[PBEsol] Co3Pd in Imm2, (100) surface, 5.1 Å film: work function φ = 4.54 eV
[LDA] FeNiB2 in Pmn21, (010) surface, 10.4 Å film (remark: doubtful): work function φ = 4.66 eV
[revPBE] (100) Nb2WMo2 surface in C2/m, No. 12, 13.0 Å thick layer: work function φ = 3.05 eV
[PBEsol] (10-10) ZrN surface in P63/mmc, No. 194, 11.0 Å thick layer: work function φ = 3.43 eV; vs measured: ZrN (Fm-3m): work function = 3.9 eV
[PBEsol] orthorhombic PtSi in Pnma, (010) surface, 7.2 Å film: work function φ = 4.95 eV; vs measured: PtSi (Pnma): work function = 5.4 eV (approximate mid-value of reported values)
[LDA] (010) ordered Zr0.5Ti0.5Si2 surface in Amm2, No. 38, 9.0 Å thick layer: work function φ = 4.60 eV
[PBEsol+D3(BJ)] Ga2AlNAs2 in I-4m2, (100) surface, 7.6 Å film: work function φ = 4.79 eV
[PBEsol] (100) Pd2Ni3 surface in C2/m, No. 12, 3.7 Å thick layer: work function φ = 5.02 eV